Calculated properties

| compound | symmetry | case | theory | remark | result |
|---|---|---|---|---|---|
| NbMoSSe3 | P3m1 | +0.5% biaxial strain in the (0001) plane | PBE+SOC | - | density of states within about 0.2 eV of the Fermi energy 0.456 states/eV per atom |
| CoAuNi2Si4 | Pm, #6 | under biaxial strain of -3% in the (001) plane | LDA | - | density of states within about 0.2 eV of the Fermi energy 0.334 states/eV per atom |
| TiTaNbRu3 | Amm2, #38 | - | LDA | - | density of states within about 0.2 eV of the Fermi energy 0.793 states/eV per atom |
| V2Ir3Cu3 | P-4m2 | at 20 GPa | WC | - | density of states within about 0.2 eV of the Fermi energy 0.928 states/eV per atom |
| LiCaAlP2 | Pmmm, #47 | under biaxial strain of -1.5% in the (001) plane | PBE | - | density of states within about 0.2 eV of the Fermi energy 0.501 states/eV per atom; average in-plane stress (tensile positive) -0.280 GPa |
| Au2PbPSb | Amm2, #38 | under biaxial strain of +4.5% in the (001) plane | WC | - | density of states within about 0.2 eV of the Fermi energy 0.463 states/eV per atom |
| ZnAl2CGe | P3m1 | - | PBEsol | - | density of states within about 0.2 eV of the Fermi energy 0.428 states/eV per atom |
| CdAg2Sn | Fm-3m, #225 | same cell size and shape as ZnAg2Sn | PBEsol | - | density of states within about 0.2 eV of the Fermi energy 0.307 states/eV per atom; mean Fermi velocity ⟨vF⟩ 10.38 10⁵ m/s |
| C11b molybdenum digermanide | - | - | revTPSS | - | density of states within about 0.2 eV of the Fermi energy 0.209 states/eV per atom; mean Fermi velocity ⟨vF⟩ 4.026 10⁵ m/s |
| CoCu | Cmmm, #65 | at a pressure of 10 GPa | PBEsol | - | density of states within about 0.2 eV of the Fermi energy 0.959 states/eV per atom; mean Fermi velocity ⟨vF⟩ 3.348 10⁵ m/s; DOS spin polarization near EF -66.28 %; max. atomic spin moment ms 1.643 μ_B |
| Zr3Se4Te2 | C2/m, #12 | at a pressure of 1.5 GPa | PBE+rVV10L | doubtful | density of states within about 0.2 eV of the Fermi energy 0.159 states/eV per atom |
| Ta2VSi6 | C222 | - | LDA | - | density of states within about 0.2 eV of the Fermi energy 0.403 states/eV per atom |